Calculations on the gas-phase ligand exchange Ti(CH3)2Cp2 + AlCl3 → Ti(CH3)2CpCl + AlCpCl2 with ωB97X-D3(BJ) yield an entropy of the singlet transition state for step 2 of 2 relative to the separated reactants at 298 K and 1 bar of -156.6 J/(mol K) and a ZPE(TS) − ΣZPE(separated reactants) for step 2 of 2 on the singlet path of -6.3 kJ mol⁻¹. With ωB97X-D3(BJ), we obtain for the gas-phase ligand exchange Rh(EtCp)(CO)2 + Al(CH3)3 → Rh(CH3)(CO)2 + Al(EtCp)(CH3)2 an entropy of the singlet transition state for step 1 of 2 relative to the separated reactants at 298 K and 1 bar of -196.7 J/(mol K) and a ZPE(TS) − ΣZPE(separated reactants) for step 1 of 2 on the singlet path of 3.7 kJ mol⁻¹. Calculations on the gas-phase ligand exchange TiBr4 + TiCl4 → TiBr3Cl + TiBrCl3 with ωB97X-D3(BJ) yield an entropy of the singlet transition state for step 2 of 2 relative to the separated reactants at 298 K and 1 bar of -160.1 J/(mol K) and a ZPE(TS) − ΣZPE(separated reactants) for step 2 of 2 on the singlet path of 1.4 kJ mol⁻¹. Calculations on the homogeneous gas-phase protolytic reaction between Ta(OH)3I2 and H2O producing Ta(OH)4I and HI with ωB97X-D3(BJ) yield an entropy of the singlet transition state for step 1 of 2 relative to the separated reactants at 298 K and 1 bar of -161.6 J/(mol K) and a ZPE(TS) − ΣZPE(separated reactants) for step 1 of 2 on the singlet path of 4.8 kJ mol⁻¹. With ωB97X-D3(BJ), we obtain for the gas-phase reaction Ru(C2H5)Cp(CO)2 + Si(NH2)(OSiH3)3 → Ru(NHSi(OSiH3)3)Cp(CO)2 + C2H6 (second reactant: a molecular model of an amino group on oxide; surface modeled: silicon oxynitride) an entropy of the singlet transition state for step 1 of 3 relative to the separated reactants at 298 K and 1 bar of -221.8 J/(mol K) and a ZPE(TS) − ΣZPE(separated reactants) for step 1 of 3 on the singlet path of -9.6 kJ mol⁻¹. Calculations on the ligand redistribution BBr3(g) + AlI3(g) → BBr2I(g) + AlBrI2(g) with ωB97X-D3(BJ) yield an entropy of the singlet transition state for step 1 of 2 relative to the separated reactants at 298 K and 1 bar of -173.2 J/(mol K) and a ZPE(TS) − ΣZPE(separated reactants) for step 1 of 2 on the singlet path of 0.2 kJ mol⁻¹. With ωB97X-D3(BJ), we obtain for the gas-phase ligand exchange WO2Cl2 + AlH(CH3)2 → WH(O)2Cl + Al(CH3)2Cl an entropy of the singlet transition state for step 2 of 2 relative to the separated reactants at 298 K and 1 bar of -182.3 J/(mol K) and a ZPE(TS) − ΣZPE(separated reactants) for step 2 of 2 on the singlet path of 9.6 kJ mol⁻¹. Calculations on the gas-phase protolysis Pt(CH3)2CpI + HI → Pt(CH3)CpI2 + CH4 with ωB97X-D3(BJ) yield an entropy of the singlet transition state for step 2 of 2 relative to the separated reactants at 298 K and 1 bar of -134.0 J/(mol K) and a ZPE(TS) − ΣZPE(separated reactants) for step 2 of 2 on the singlet path of 10.7 kJ mol⁻¹. With ωB97X-D3(BJ), we obtain for the ligand redistribution ReF6(g) + TiCl4(g) → ReClF5(g) + TiCl3F(g) a transition-state entropy at 298 K and 1 bar (relative to the separated reactants, doublet path, step 1 of 2) of -160.8 J/(mol K) and a zero-point contribution to the transition-state enthalpy (relative to the separated reactants, doublet path, step 1 of 2) of 5.7 kJ/mol. Calculations on the gas-phase ligand exchange Ru(CH3)Cp(CO)2 + GeH4 → RuHCp(CO)2 + GeH3CH3 with ωB97X-D3(BJ) yield an entropy of the singlet transition state for step 1 of 2 relative to the separated reactants at 298 K and 1 bar of -146.1 J/(mol K) and a ZPE(TS) − ΣZPE(separated reactants) for step 1 of 2 on the singlet path of 2.7 kJ mol⁻¹. With ωB97X-D3(BJ), we obtain for the gas-phase ligand exchange RhCl3 + SiH3N(CH3)2 → Rh(N(CH3)2)Cl2 + SiH3Cl (remark: a ground state's spin is unsure) a TS entropy at 298 K and 1 bar relative to the separated reactants, singlet path of -208.2 J/(mol K) and a zero-point energy correction to the transition-state enthalpy relative to separated reactants, singlet pathway of 8.2 kJ mol⁻¹. With ωB97X-D3(BJ), we obtain for the gas-phase oxidative addition Ir(EtCp)(CO) + SiH2Cl2 → IrH(SiHCl2)(EtCp)(CO) a transition-state entropy at 298 K and 1 bar (relative to the separated reactants, triplet path) of -174.3 J/(mol K) and a zero-point contribution to the transition-state enthalpy (relative to the separated reactants, triplet path) of -7.4 kJ/mol. With ωB97X-D3(BJ), we obtain for the gas-phase ligand exchange NbCp(CO)4 + Al(CH3)3 → Nb(CH3)(CO)4 + Al(CH3)2Cp a TS entropy at 298 K and 1 bar relative to the separated reactants, singlet path of -221.0 J/(mol K) and a zero-point energy correction to the transition-state enthalpy relative to separated reactants, singlet pathway of 7.4 kJ mol⁻¹. Calculations on the ligand redistribution IrCl(CO)3(g) + Si2H6(g) → IrH(CO)3(g) + SiH3SiH2Cl(g) with ωB97X-D3(BJ) yield an entropy of the singlet transition state for step 2 of 2 relative to the separated reactants at 298 K and 1 bar of -169.9 J/(mol K) and a ZPE(TS) − ΣZPE(separated reactants) for step 2 of 2 on the singlet path of 5.4 kJ mol⁻¹.